First-principles data

interstitial C near the interface of SiO2 on Si3N4, 1.3 Å into the amorphous SiO2 from interface 2, bonded to 1 N + 1 O + 1 Si at charge +2, bonded to 1 O + 2 Si at charge -2; HISS (remark: one site in one model; the defect moves or rebonds away from this site; its depth differs with its charge; the same calculation in HSE06 missed its lab check); +2/0 CTL referenced to the VBM of amorphous Si3N4: 0.32 eV